Calculated properties

Within LAK with a full core hole on r²SCAN geometries, an O atom (neighbours Zn at 2.02 Å (which has 3 O), Zn at 2.05 Å (4 O), Zn at 2.08 Å (4 O), Zn at 2.11 Å (4 O), Zn at 2.17 Å (4 O); 2.75 Å from the defect) at an O vacancy (charge 0; the missing O was bonded to 4 Zn; nearest metals Zn at 1.7 Å, Zn at 1.8 Å, Zn at 1.9 Å, Zn at 2.1 Å and Zn at 3.2 Å) in amorphous In-Zn oxide (In:Zn = 1:5) (remark: such values missed their lab check; a learned potential made the glass; it may ionize in a larger cell) is found to have a defect-induced shift of the same atom's O K-edge onset of -0.35 eV and an O K-edge XAS centroid shift vs. the same atom in the defect-free structure of -0.07 eV.

Within r²SCAN with a full core hole, an O atom (neighbours Zn at 2.05 Å (which has 4 O), Zn at 2.08 Å (4 O), In at 2.10 Å (5 O), In at 2.16 Å (4 O); 2.46 Å from the defect) at an O vacancy (charge +2; the missing O was bonded to 3 In and 1 Zn; nearest metals In at 2.5 Å, In at 2.6 Å, Zn at 2.7 Å, In at 2.9 Å and In at 3.4 Å) in amorphous mixed oxide of indium, gallium and zinc in the atomic proportions 3:1:1 (remark: such values missed their lab check; a learned potential made the glass) is found to have a defect-induced shift of the same atom's O K-edge onset of -0.05 eV and an O K-edge XAS centroid shift vs. the same atom in the defect-free structure of -0.12 eV.

An O atom (neighbours Ga at 1.88 Å (which has 4 O), Ga at 2.01 Å (5 O), In at 2.13 Å (5 O), In at 2.45 Å (5 O); 3.39 Å from the defect) at an O vacancy (charge 0; the missing O was bonded to 1 In, 1 Ga and 2 Zn; nearest metals In at 1.7 Å, Zn at 1.9 Å, Zn at 2.2 Å, Ga at 2.6 Å and In at 3.6 Å) in amorphous mixed oxide of indium, gallium and zinc in the atomic proportions 3:2:1 was studied in r²SCAN with half a core hole (remark: such values missed their lab check; a learned potential made the glass; includes a lasting rearrangement of the glass), where its defect-induced shift of the same atom's O K-edge onset equals -0.09 eV and its O K-edge XAS centroid shift vs. the same atom in the defect-free structure equals 0.22 eV.

Within LAK with a full core hole on r²SCAN geometries, an O atom (of a hydroxyl; neighbours Ga at 1.90 Å (which has 5 O), Ga at 2.10 Å (6 O); H at 0.973 Å; 0.97 Å from the defect) at interstitial H (charge +1; as a hydroxyl; nearest metals Ga at 2.3 Å, Ga at 2.6 Å, Ga at 2.7 Å, Ga at 2.7 Å and Ga at 2.9 Å) in am-Ga₂O₃ (remark: such values missed their lab check; a learned potential made the glass) is found to have a defect-induced shift of the same atom's O K-edge onset of 1.98 eV and an O K-edge XAS centroid shift vs. the same atom in the defect-free structure of 0.54 eV.